PET-OMat-S (machine-learned potential) run on Ti3Cr3S (Cm) (remark: without LO-TO splitting) finished: highest zone-center phonon frequency = 440 cm-1
MACE-MPA-0 (machine-learned potential) run on Ga3AlAs3Sb (Cm) (remark: without LO-TO splitting) finished: highest zone-center phonon frequency = 315 cm-1